Simulation summary

According to LAK on r2SCAN geometries, an In atom (neighbours O at 2.05, 2.12, 2.13, 2.13 and 2.32 Å; nearest metal In at 3.35 Å; 3.89 Å from the defect) at an O vacancy holding one H (charge 0; as H on metal; the missing O was bonded to 3 In and 1 Ga; nearest metals Ga at 1.8 Å, In at 2.2 Å, In at 2.4 Å, In at 2.8 Å and Ga at 3.0 Å) in amorphous oxide of In and Ga in the atomic ratio 1:2 (remark: not checked against measurements; a learned potential made the glass; the isotropic part lacks core polarization; this form is never the stable one in HSE06) has an isotropic hyperfine parameter a for In-115 of 66.1 MHz, a principal hyperfine parameter Aii of ¹¹⁵In (smallest in magnitude) of 64.0 MHz, an intermediate-magnitude principal value of the ¹¹⁵In hyperfine tensor of 64.1 MHz and a ¹¹⁵In A-tensor principal value (largest by absolute value) of 70.1 MHz.
At the RPBE level, a •Al≡N3 center near the Si3N4 interface with polar Al0.25Ga0.75N surfaces (0.7 Å into the Al0.25Ga0.75N from interface 1, the metal face, (0001), of Al0.25Ga0.75N against Si3N4, total charge 0, reaction: Al• + H2 → Al-H + H) (remark: one path at one site in one model; the H2 is bound to the site; the released atom ends up bonded, not free; not checked against measurements) shows an activation barrier in the forward direction of 0.57 eV, an activation energy of the reverse reaction of 1.27 eV and a ΔE_rxn of -0.69 eV.
At the GGA-PBEsol level, Si at the Σ5 (310)[001] symmetric tilt grain boundary in fcc Rh (1.09 solutes per nm² of boundary) (remark: the same calculation in r2SCAN missed its lab check) shows a segregation energy at the most favorable segregation site, referenced to the lowest-energy bulk Rh site (negative means segregation is favorable) of -0.70 eV.
According to ωB97M-V/SMD//B3LYP-D4, the first TS of the aqueous Si(OSiH3)2(OH)-OH + HF reaction (Si-O bond breaking, cluster model of SiO2) (3 further explicit waters, etchant at 1 mol/L, associative path; at this point: Si-F forms and H transfer) has a Si–O(leaving group) Wiberg bond index of 0.69, an IAO partial charge of the central Si of 1.90 e, an IAO atomic charge on the departing O atom of -0.88 e and a Wiberg bond order (WBO) of the forming silicon–fluorine bond of 0.25.
According to HSE06 on r2SCAN+rVV10 geometries, an unsupported 3-cation-layer Hf0.5Zr0.5O2 (-111) slab cleaved from the monoclinic P21/c phase (Hf and Zr alternating plane by plane, 4 surface O swapped for 2 F apiece on each side of a cell of area 44 Å²) (remark: not checked against measurements) has a surface energy per unit area (mean of both faces, relative to the crystal and free HF and H2O at 0 K) of -1.00 J/m2, an energy with respect to the bulk monoclinic (P21/c) phase and isolated HF and H2O molecules at 0 K of -458.5 meV per cation, an E_sub per substitution of 2 F for one O on the pristine slab, using HF and producing H2O (negative when energetically favoured) of -1.431 eV, an abs. face-to-face vacuum-level offset of 0.02 eV and a ΔIP vs. bare film (bulk VBM reference, mean of both surfaces) of 2.76 eV.
According to GGA-PBEsol, the band of the Si-H stretch of SiH bonded to Ge (one mode per cell) at the reacting site after the step SiH2Cl* → SiH* + HCl(g) (at two bonded surface atoms (Ge-SiH2Cl and Ge-H)) on Si(110) slab with H atoms on the remaining surface sites (cell area 1.3 nm²) (remark: the product may have lower forms) has a mean length of the bonds involved in the stretch of 1.544 Å.
According to PBEsol on HSE06+D3(BJ) geometries, an O dangling bond (backed by three Hf) (charge -1; 2.0 Å into the amorphous HfO2 from the interface; nearest its centre are O at 0.0 Å, Hf at 2.2 Å and Hf at 2.2 Å) in a stack of a-HfO2/1L-WS2 heterostructure (remark: atoms' shifts narrowly missed their lab check; one small model of the interface) has an initial-state S 2p XPS shift produced by the defect at a single atomic site 3.8 Å from its center of -0.23 eV.
At the r2SCAN ΔSCF on r2SCAN+rVV10 geometries level, a C atom (in C7H9; bonded to 3 H and C) of the adsorbed product of the step Ru(EtCp)2 → Ru(EtCp)* + EtCp* on Ru(0001), with a quarter layer of O in hcp hollows (2×2) (coverage 0.99 per nm²) (remark: not checked against measurements; the product may have lower forms) shows an initial-state part of the C 1s shift (relative to C bonded to 3 H and C in gaseous Ru(EtCp)2, after adding the adsorbate-free surface's work function) of 1.83 eV.
According to HSE06 + Boltzmann transport with a constant mean free path, Al9Co2 in P21/c, no. 14 (crystal structure from r²SCAN, cell edges a, b, c in order of increasing length) (remark: the same calculation in r2SCAN missed its lab check; so anisotropic that a polycrystal's value can lie far from the mean) has an orientationally averaged weak-field ordinary Hall coefficient at 295 K of 4.33 ×10⁻¹⁰ m³/C.
According to r²SCAN, a pair made of H in an interstitial position and a C antisite on the Si site in 4H-SiC (4H polytype, charge +1, Cs symmetry, atom: the defect's C, with 3 C and 1 H as neighbours) has a highest local vibrational mode (LVM) frequency with only this atom allowed to move of 812 cm⁻¹, a ν̃_E (intermediate-stiffness axis, all other atoms fixed) of 807 cm⁻¹ and an Einstein wavenumber along the softest principal axis (all other atoms fixed) of 658 cm⁻¹.
At the r²SCAN level, an O vacancy near the interface of SiO2 on 4H-SiC(1-100) (4.6 Å into the amorphous SiO2 from interface 2, at a site bonded to 2 Si) (remark: one site in one model; shallow levels aren't counted) shows a stable charge state at the VBM of 4H-SiC of 2 e and a q at EF = E_CBM (4H-SiC) of 0.00 e.
At the LAK + Landauer transport level, interstitial O at the asymmetric Σ51 (1 -4 0)/(-10 -2 7) GB (48.9°) in bcc Mo (site no. 1 of 121 in order of increasing energy from a machine-learning potential, 0.81 solutes per nm²) (remark: the same calculation in r2SCAN missed its lab check on pure metals' clean boundaries) shows an excess specific resistance relative to the clean boundary of 0.060 fΩ m², a Sharvin-corrected specific resistance of 1.13 fΩ m², a mean probability of electron backscattering into the (1 -4 0) grain for incidence from that grain of 57.8 %, a mean probability of electron backscattering into the (-10 -2 7) grain for incidence from that grain of 55.8 % and a Landauer conductance divided by cross-sectional area of 0.5045 ×10¹⁵ S/m².
At the r2SCAN+rVV10//rev-vdW-DF2 level, the reaction Al(CH3CH(CH2)CH3)Br* → Al(CH3CH(CH2)CH3)* + Br* on Al-terminated Al3Ta(110) (remark: the same calculation in rev-vdW-DF2 missed its lab check) shows an activation energy from the adsorbed reactant of 0.46 eV.
According to ωB97M-V/SMD//B3LYP-D4, the second intermediate in the aqueous cleavage of the Si-O bond of SiF3-OSi(OH)3 (a cluster model of SiO2) by F⁻ with NH4⁺ (3 further explicit waters, etchant at 1 mol/L, its parts already together, associative path; at this point: adduct) has a Si–O(leaving group) Wiberg bond index of 0.57, an IAO partial charge of the central Si of 1.98 e and an IAO atomic charge on the departing O atom of -1.04 e.
At the r2SCAN on HSE06 geometries level, a pair made of F in an interstitial position and a F-on-O substitution in ZnGaInO4 in P2/m, no. 10 (Ga and Zn ordered in rows, charge +2, spin 1, on the O site with 2 Ga and 2 Zn at a mean 1.99 Å, about C1 symmetry, nucleus: In with 6 O at 2.15 to 2.24 Å, 3.08 Å from the atom with the most spin) (remark: the defect's images may have set the spin's place) shows an e²Qq/h of ¹¹⁵In of 180 MHz and a net spin within the atom's Voronoi cell of -0.002 electrons.
According to r2SCAN+rVV10 with PBEsol's Born charges and ε∞, the perovskite phase of SrZrO3 (coherent (001) layer, biaxial misfit strain um = 0%, single Pnma domain, pseudo-cubic axes ordered a ≤ b, strain-clamped response at 0 K) (remark: not checked against measurements) has a lowest principal value of the static dielectric constant κ of 31.6, a median eigenvalue of the static permittivity tensor εs of 35.2 and a highest principal value of the static permittivity tensor of 37.0.
At the LDA level, the polar o-phase of ZrO2 (Pca2₁) ((001) film biaxially strained by 0%, P reversal in 32 f.u., lowest path found, path unconstrained) (remark: not checked against measurements) shows a barrier height for polarization switching of 32.9 meV per formula unit.
At the r2SCAN+rVV10 level, the reaction P=O + H2O → P(OH)-OH of one molecule with one P=O bond in borophosphosilicate glass with three B and two P to 14 Si (modelled as Si28B6P4O75) (at one 1.45 Å bond picked for a low transition state, with the attacked P bonded to 4 O, and the double bond's O to 1 P) (remark: the glass is a bond-switching model; other bonds change too; the highest of 2 saddles; rough, as the saddle's unstable mode wasn't resolved; a higher saddle may lie on the way) shows a change in zero-point energy from the isolated gas molecule and empty glass to the transition state of 0.13 eV.
According to RPBE//rev-vdW-DF2, the reaction TaCl4* → TaCl3* + Cl* on N-terminated ε-TaN(10-11) has an activation energy from the adsorbed reactant of 0.17 eV.
At the HSE06 ΔSCF level, an O atom (bonded to 1 Ga at 1.92 Å, 1 In at 2.17 Å and 2 Zn at 2.21 to 2.29 Å; 6.4 Å into the amorphous InGaZn4O7 from the interface) in a stack of amorphous Al2O3 on an amorphous InGaZn4O7 substrate (remark: atoms' shifts narrowly missed their lab check; one small model of the interface) shows an O 1s binding energy shift relative to the average inside the amorphous InGaZn4O7 of 0.35 eV.
At the r²SCAN level, H_i in a-In-Zn-O (In:Zn = 1:2) (O–(3 In, 1 Zn) sites, mean value) (remark: a learned potential made the glass; not checked against measurements) shows an energy offset from the mean O site, q = +1 of 0.08 eV.
According to r2SCAN ΔSCF on r2SCAN+rVV10 geometries, GaN(0001) with 3/4 ML of Cl (1 ML = one per top-layer Ga atom) (remark: its lab check passed, but had no case like this; the slab has an unscreened polarization field; its calibration, in a metal, may not carry over) has a bulk-like Ga 2p3/2 binding energy at about 6 Å depth (vacuum-level reference, calibrated using one measured line) of 1123.50 eV.
According to transition-state theory on rev-vdW-DF2//r2SCAN+rVV10, the reaction O-[C4H12NSi]* + MoF6 → O-MoF5* + [C4H12NSi]F at a full inhibitor layer of bis(dimethylamino)dimethylsilane (bound by SiMe2(NMe2)2 + H* → SiC4H12N* + C2H7N; 2.1 per nm²), less one molecule per cell, on non-crystalline SiO2 with 4.1 surface OH groups per square nanometer (supercell area 1.45 nm², p_gas = 10 Pa) (remark: not checked against measurements; its electronic state is in doubt; one patch of a glass that a learned potential made; the reference layer relaxed to a lower form; the slab has a lower form; with estimated vibrations) has a log10(k/s⁻¹) from the adsorbed state at 400 °C of -3.3.
According to r2SCAN+rVV10, the reaction N-H* + Ru(dmpd)2 → N-Ru(dmpd)* + Hdmpd (Ru(dmpd)2 = bis(2,4-dimethylpentadienyl)ruthenium) at a full inhibitor layer of acetylacetone (enol) (bound by Hacac + NH2* → C5H7O2* + NH3; 3.4 per nm²), less one molecule per cell, on non-crystalline Si3N4 with 4.3 surface NH2 and 4.3 surface NH per square nanometer (1.16 nm² supercell) (remark: one patch of a glass that a learned potential made; the slab has a lower form) has a dTS(H–C), reacting atoms of 1.32 Å, a dTS(Ru–N), reacting atoms of 3.50 Å, a dTS(N–H), reacting atoms of 1.72 Å, a TS Ru–C distance (reacting, shortest of 5) of 2.18 Å and a largest of 5 reacting Ru–C interatomic distances at the saddle point of 2.30 Å.